Simulation summary

crystal	space group	theory	bulk modulus [GPa]
BiScO4	I4_1md, no. 109	DFT-r2SCAN	162
Zr3In	P4/mmm, no. 123	r2SCAN+rVV10	99
V3Mo2Ru	Cmmm	DFT-r2SCAN	251
K2Sb4S7	C2/c, no. 15	r2SCAN+rVV10	23